Simulation summary

Q: What does r²SCAN+rVV10 give for the etch step *HfCl2 + *O + HF(g) + HF(g) → *HfCl2-F + *O-H + HF(g) (HF splitting its H-F bond over HfCl2 and O, with a second HF as the proton's relay) on chlorinated monoclinic HfO$_{2}$($\bar{1}$11), with 2.3 terminal Cl and 6.9 bridging Cl per nm² (at a site where one Hf atom starts bonded to O at 1.98, O at 2.03, O at 2.06, O at 2.17, O at 2.31, Cl at 2.42, Cl at 2.73 Å, 1.31 nm² cell) (remark: includes the strain of a crowded layer)?
A: The Bader charge of the reacting Hf atom at the transition state is 2.66 e and the Bader charge of the reacting O atom at the transition state is -1.36 e.